DFT results

Q: What does r²SCAN give for Al3Au4 in I4/mmm (+3.6% shear strain between [110] and [001])?
A: The density of states within about 0.2 eV of the Fermi energy is 0.145 states/eV per atom, the energy difference ΔE with respect to the unstrained lattice is 2.901 meV/atom and the shear component of the stress tensor is 1.678 GPa.

Q: What does rev-vdW-DF2 give for BiCaN in Pmmn?
A: The B_0 is 50 GPa.